DFT results

## a free-standing (100) film of 6 cation layers cut from non-polar orthorhombic (Pbcn) HfO2, indexed on a 4.9 × 5.7 × 5.2 Å cell, at +3% biaxial strain, bare
r2SCAN+rVV10 results
remark: not checked against measurements
mean cation–anion bond length in cation layer 1 (numbered from the surface, average of the two faces): 2.008 Å
mean cation–anion bond length in cation layer 2 (numbered from the surface, average of the two faces): 2.089 Å
mean cation–anion bond length in cation layer 3 (numbered from the surface, average of the two faces): 2.092 Å

## a free-standing (112) film of 8 cation layers cut from tetragonal (P42/nmc) Hf0.5Zr0.5O2, indexed on a 3.6 × 3.6 × 5.2 Å cell, Hf and Zr in alternate planes, with 4 H2O taken up on each face per 37 Å² cell
r2SCAN+rVV10 results
remark: not checked against measurements; it may have no barrier to the lower form; only metastable
mean cation–anion bond length in cation layer 1 (numbered from the surface, average of the two faces): 2.176 Å
mean cation–anion bond length in cation layer 2 (numbered from the surface, average of the two faces): 2.109 Å
mean cation–anion bond length in cation layer 3 (numbered from the surface, average of the two faces): 2.145 Å
mean cation–anion bond length in cation layer 4 (numbered from the surface, average of the two faces): 2.143 Å

## 2-cation-layer free-standing (0001) slab of hexagonal wurtzite ZnO (P63mc), 2×2 cell, with 2 × (OH⁻ added on the positive face and H⁺ added on the negative face) per 36 Å² cell
r2SCAN+rVV10 results
remark: not checked against measurements
mean nearest-neighbor cation–anion distance in cation layer 1 from the polarization's positive face: 2.031 Å
mean nearest-neighbor cation–anion distance in cation layer 2 from the polarization's positive face: 1.962 Å

## a free-standing (100) film of 6 cation layers cut from polar orthorhombic (Pca21) ZrO2, polar axis c, with 1 HF taken up on each face per 26 Å² cell
r2SCAN+rVV10 results
remark: not checked against measurements
mean cation–anion bond length in cation layer 1 (numbered from the surface, average of the two faces): 2.111 Å
mean cation–anion bond length in cation layer 2 (numbered from the surface, average of the two faces): 2.141 Å
mean cation–anion bond length in cation layer 3 (numbered from the surface, average of the two faces): 2.145 Å

## a free-standing (100) film of 8 cation layers cut from rock salt (Fm-3m) MgO, 2×2 cell, with 1 × (O replaced by 2 Cl) on each face per 35 Å² cell
r2SCAN+rVV10 results
remark: not checked against measurements
mean cation–anion bond length in cation layer 1 (numbered from the surface, average of the two faces): 2.192 Å
mean cation–anion bond length in cation layer 2 (numbered from the surface, average of the two faces): 2.080 Å
mean cation–anion bond length in cation layer 3 (numbered from the surface, average of the two faces): 2.097 Å
mean cation–anion bond length in cation layer 4 (numbered from the surface, average of the two faces): 2.093 Å

## free-standing slab model of the anatase (I41/amd) TiO$_{2}$ (101) surface containing 4 cation layers, in-plane lattice relaxed, with areas as cut, bare
r2SCAN+rVV10 results
remark: not checked against measurements
mean cation–anion bond length in cation layer 1 (numbered from the surface, average of the two faces): 1.913 Å
mean cation–anion bond length in cation layer 2 (numbered from the surface, average of the two faces): 1.937 Å

## free-standing α-PbO$_{2}$-type (Pbcn) SnO$_{2}$(001) slab with 5 cation layers, indexed on a 4.7 × 5.7 × 5.2 Å cell, bare
r2SCAN+rVV10 results
remark: not checked against measurements
mean cation–anion bond length in cation layer 1 (numbered from the surface, average of the two faces): 2.042 Å
mean cation–anion bond length in cation layer 2 (numbered from the surface, average of the two faces): 2.063 Å
mean cation–anion bond length in cation layer 3 (numbered from the surface, average of the two faces): 2.061 Å

## a free-standing (0001) film of 4 cation layers cut from wurtzite (P63mc) AlN, 2×2 cell, with 3 × (F⁻ added on the positive face and H⁺ added on the negative face) per 33 Å² cell
r2SCAN+rVV10 results
remark: not checked against measurements
mean nearest-neighbor cation–anion distance in cation layer 1 from the polarization's positive face: 1.854 Å
mean nearest-neighbor cation–anion distance in cation layer 2 from the polarization's positive face: 1.892 Å
mean nearest-neighbor cation–anion distance in cation layer 3 from the polarization's positive face: 1.890 Å
mean nearest-neighbor cation–anion distance in cation layer 4 from the polarization's positive face: 1.876 Å

## free-standing α-PbO$_{2}$-type (Pbcn) GeO$_{2}$(110) slab with 3 cation layers, indexed on a 4.3 × 5.3 × 4.8 Å cell, bare
r2SCAN+rVV10 results
remark: not checked against measurements
mean cation–anion bond length in cation layer 1 (numbered from the surface, average of the two faces): 1.868 Å
mean cation–anion bond length in cation layer 2 (numbered from the surface, average of the two faces): 1.885 Å